At the DFT (PBEsol) level, In3P2As (Pmm2, No. 25) ((001) in-plane biaxial strain of +2%) (remark: doubtful: the gap is so narrow that the bands may be crossed or inverted) shows a calculated electronic band gap of 0.0 eV.

According to HSEsol, Sr3HfTi2O9 (P4/mmm, No. 123) ((001) in-plane biaxial strain of +1%) has a calculated electronic band gap of 3.1 eV.